Computed values

[PBEsol+U] CdZn3Te4 (P-4m2), -1.6% biaxial strain in the (001) plane: volume = 28.8 Å³/atom